Calculated properties

amorphous InGaZnO4, O atom (bonded to 3 In and 1 Ga at 1.91 to 2.22 Å), defect-free, quenched sample 4 / LAK on r²SCAN geometries (remark: such values missed their lab check; a learned potential made the glass) / C_Q(¹⁷O): 1.83 MHz
amorphous In-Ga-Zn oxide (In:Ga:Zn = 3:1:2), O atom (bonded to 2 In and 2 Zn; 2.59 Å from the defect) at interstitial H (charge -1; as a hydroxyl; nearest metals Zn at 2.3 Å, Zn at 2.5 Å, In at 2.8 Å, In at 2.8 Å and Zn at 2.9 Å) / HSE06 on r²SCAN geometries (remark: such values missed their lab check; a learned potential made the glass; it may ionize in a larger cell; metals trap two of the electrons, and in HSE06 such forms are almost never as stable as charge +1) / C_Q(¹⁷O): 3.98 MHz